Simulation summary

When the gas-phase reaction AuMe3(SMe2) → AuMe3 + Me2S is calculated with PBE0-D3(BJ), the reactant Au-S distance to the leaving group is 2.400 angstrom, the summed Wiberg-Mayer bond order to the departing ligand is 0.28, the relaxed bond stiffness (inverse compliance) of the bond being cleaved is 109 N/m, the QTAIM charge of the leaving ligand in the reactant is 0.25 e and the bond snapping energy (electronic, unrelaxed fragments) is 140 kJ/mol.
We ran transition-state theory on rev-vdW-DF2//r2SCAN+rVV10 on the reaction Hf(NMe2)4 → Hf(NMe2)3* + NMe2* (Hf(NMe2)4 = tetrakis(dimethylamido)hafnium) at a full inhibitor layer of ethanethiol (bound by EtSH → C2H5S* + ½ H2; 6.3 per nm²), less one molecule per cell, on clean (0001) surface of ruthenium (surface cell area 1.57 nm², p = 10 Pa) (remark: not checked against measurements; a structure isn't fully relaxed; from a constrained structure, not a true saddle; the inhibitors move aside, over an unknown barrier; with estimated vibrations) and found that its log10(k/s⁻¹) from the adsorbed state at 250 °C is -24.4.
We ran HSE06 ΔSCF on r2SCAN geometries on an In atom (neighbours O at 2.12, 2.15, 2.30, 2.31, 2.39 and 2.58 Å; H at 1.84 Å; nearest metal In at 3.14 Å; 1.84 Å from the defect) at interstitial H (charge -1; as H on metal; nearest metals In at 1.8 Å, In at 2.0 Å, In at 2.2 Å, In at 3.0 Å and In at 3.4 Å) in In$_{2}$O$_{3}$ (amorphous) (remark: not checked against measurements; a learned potential made the glass; usually not the lowest form at this charge; includes a lasting rearrangement of the glass; without the cell's charged background, about 0.2 eV higher per unit of positive charge) and found that its In 3d core-level binding energy shift relative to the In average in the defect-free film is 0.07 eV.
We ran rev-vdW-DF2 on the band of the O-H stretch of OH bonded to three Hf (one mode per cell) at the reacting site after the step O-H* + HfCl4 → O-HfCl3* + HCl on (001) facet of monoclinic HfO$_{2}$ hydroxylated to 7.6 bridging OH sites per nm² (1.1 nm² per periodic cell) (remark: the product may have lower forms) and found that its ⟨d⟩ of the stretching bonds is 0.977 angstrom.
We ran DFT-PBEsol on the band of the bend of OH bonded to Hf and Si (one mode per cell) at the reacting site after the step O-H* + HfCl4 → O-HfCl3* + HCl on SiO$_{2}$ (amorphous, surface OH: 4.1 nm⁻²) (1.5 nm² per periodic cell) (remark: not checked against measurements; one small patch, and a learned potential made the glass; the product may have lower forms) and found that its IR intensity per cell with the field normal to the surface is 90 km/mol.
When thermal atomic layer deposition of NiSi$_{2}$ from Ni(CH$_{2}$CHCH$_{2}$)$_{2}$ followed by SiH$_{2}$I$_{2}$ on the Si-terminated NiSi$_{2}$(111) surface (doses: 10 Pa for 2 s then 100 Pa for 10 s, with 5 s purges) is calculated with a mean-field microkinetic model on optB88-vdW//rev-vdW-DF2 (worse than guessing on published processes) (remark: this model missed its lab check; growth from the precursor alone may be false; the model has no sink for the precursor's carbon, so any that stays limits growth; saturation is unsure, as dense layers rebuild the surface; self-limited growth, off the film's composition; may be a numerical spike; growth that counts as self-limited may still rise with the dose), the net per-cycle Ni growth at 300 °C is 8.1 atoms/nm² and the net per-cycle Si growth at 300 °C is 0.00 atoms/nm².
When the splitting of SiI$_{3}$OH* into SiI$_{3}$* and OH* on the tetragonal MoSi$_{2}$(112) surface with silicon as the outermost layer is calculated with harmonic transition-state theory on RPBE//rev-vdW-DF2 (remark: only an estimate, as no saddle converged; further bonds break past the saddle), the log10 of the reverse reaction rate per site in s⁻¹ at unit coverages and 300 °C is 1.1 and the log10 γ at 300 °C, γ = reaction probability per gas-surface collision is -7.8.
When the gas-phase ligand exchange TiCpCl3 + Si2H6 → TiHCpCl2 + SiH3SiH2Cl is calculated with ωB97X-D3(BJ), the singlet TS entropy relative to isolated reactants (T = 298 K, p = 1 bar) is -188.5 J/(mol K) and the ZPVE term in the enthalpy barrier for the singlet channel with respect to infinitely separated reactants is 6.8 kJ/mol.
When gaseous AlEt (name: ethylaluminium) is calculated with ωB97X-D3(BJ), the Al–C distance (center to ligand) is 1.991 angstrom.
We ran harmonic transition-state theory on optB88-vdW//rev-vdW-DF2 on the reaction TiCp(NH)Cl3* → TiCpCl3* + NH* on N/Ti-terminated TiN(100) (remark: the same calculation in rev-vdW-DF2 missed its lab check on barriers) and found that its log10 of the rate constant of the forward reaction in s⁻¹ at 200 °C is -9.1, its log10 of the rate constant of the forward reaction in s⁻¹ at 300 °C is -5.0, its log10 of the rate constant of the forward reaction in s⁻¹ at 400 °C is -2.1 and its log10 of the reverse reaction rate per site in s⁻¹ at unit coverages and 300 °C is 7.1.
When one Li adatom on free-standing monolayer 1H-MoS$_{2}$ with two S vacancies, one per face at the closest possible separation, under 4% biaxial tensile strain is calculated with HSE06+rVV10 on r2SCAN+rVV10 geometries (remark: the same calculation in r2SCAN+rVV10 missed its lab check), the adsorption energy at the most stable site, relative to the isolated atom (positive = bound) is 3.16 eV, the saddle-point energy for permeation relative to the free atom is -1.40 eV, the energy relative to an adatom on the pristine sheet at its deepest site is -0.53 eV and the energy change from an adatom on the pristine sheet to the transition state for crossing the sheet is 1.23 eV.
We ran r2SCAN+rVV10 on a free-standing (110) film of 6 cation layers cut from tetragonal (P42/nmc) ZrO2 (indexed on a 3.6 × 3.6 × 5.2 Å cell, with 2 × (O replaced by NH) on each face per 26 Å² cell) (remark: not checked against measurements) and found that its parent bulk phase energy with the monoclinic (P21/c) bulk set to zero is 60.9 meV per cation.